First-principles data

When the (110) surface of Ag2 Al2 Y1 [P4/nmm] (6.4 Å slab) is calculated with N12 (remark: doubtful: it includes the strain energy of another functional's geometry), the E$_{surf}$ is 1.44 J/m^2.